First-principles data

Calculations on a (100)-oriented surface of CsMgBi intermetallic [P4/nmm] (10.0 Å slab) with BLYP+D3(BJ) yield an IP of 2.39 eV.

With r2SCAN, we obtain for the (100) surface of MgCd2SSe2 [Cmc21] (18.9 Å film) a calculated energy band gap of 2.25 eV.

Calculations on a neutral N vacancy (V_N) (site 3 of 3) in hafnium zirconium nitride HfZr2N3 [P-6m2] (relative to the pure elements, supercell of 48 atoms) with PET-OMAD-S (machine-learned potential) yield a formation energy E_f of 3.37 eV.

Calculations on Y substituting for Sc in ScS [P63/mmc] (1 in 18) with PBEsol yield a density of states within about 0.4 eV of the Fermi energy of 0.594 states/eV per atom.

With r2SCAN, we obtain for an In-for-Ir substitution (In_Ir) in IrNi7 intermetallic [Fm-3m] (1-in-4 replacement) an a of 7.121 Å, a mean dopant–neighbour distance over the 12 closest atoms of 2.562 Å and a ΔV/V (per-atom volumes) of 1.384 %.

Calculations on a (110)-oriented surface of indium germanide In2Ge [Fm-3m] (11.9 Å slab) with WC yield a workfunction of 3.98 eV.

With PBEsol, we obtain for an As-for-Si substitution (As_Si) (next to 4 Ge, 5 Si, 3 Ta and 2 Ti) in ordered TiTaGe1.5Si2.5 [C2] (1-in-10 replacement) a substitution energy E_sub of 0.45 eV.

With HSE06+D3, we obtain for a 2D form of LaH2I [P-3m1] (2 layers thick) a z_max − z_min of the atomic positions of 19.39 Å and an average interlayer spacing of 11.52 Å.

Calculations on Ag substituting for Pd in LaRhPdGa2 [I-4m2] (1 in 5) with HSE06 yield a substitution energy E_sub of 1.76 eV.

With r2SCAN, we obtain for a Cl-for-C substitution (Cl_C) in nickel indium carbide Ni3InC [R-3m] (1-in-7 replacement) an a of 5.509 Å, a c-axis lattice parameter of 6.755 Å, a mean dopant–neighbour distance over the 6 closest atoms of 2.232 Å and a ΔV/V (per-atom volumes) of 4.811 %.

With SOGGA11, we obtain for a neutral Si vacancy (V_Si) (site 4 of 9) in ordered Sn0.4375Si0.5625 [Cm] (Si-rich environment, 48 atoms per supercell) (remark: doubtful: it includes the strain energy of another functional's geometry) a formation energy E_f of -0.95 eV.

Calculations on the (110) surface of Al2AsBi [I-42d] (8.5 Å film) with HSE06 yield an electron affinity (EA) of 3.88 eV.

Calculations on a Mg-for-Na substitution (Mg_Na) in monoclinic caustic soda (1-in-8 replacement) with WC (remark: doubtful: it includes the strain energy of another functional's geometry) yield a substitution energy E_sub of -0.54 eV.

With r2SCAN, we obtain for a neutral La vacancy (V_La) in La2Pd2In intermetallic [P4/mbm] (supercell size: 30 atoms) a density of states within about 0.4 eV of the Fermi energy of 0.626 states/eV per atom.

With PBEsol, we obtain for Ba2SrSTeSe [Pm] a bulk modulus B_0 of 40 GPa.

Calculations on a neutral In vacancy in Sc2InN3 [P2/m] (24-atom cell) with r2SCAN yield a total magnetic moment per cell of 2.938 Bohr magnetons and a maximum local spin moment of 0.531 Bohr magnetons.